Calculated properties

Crystal & Symmetry & Functional & Crystallographic density D$_{x}$ [g/cm^3] & E$_{compound}$ − E$_{competing}$ phases [meV atom⁻¹] & Atomization energy per atom [eV per atom] & Total density of states (TDOS) at E$_{F}$ [per eV per atom] \\
\hline
trigonal CuTi$_{2}$TaS$_{6}$ & P-31m, #162 & r²SCAN+rVV10 & 5.05 & 58 & 5.34 & 0.47 \\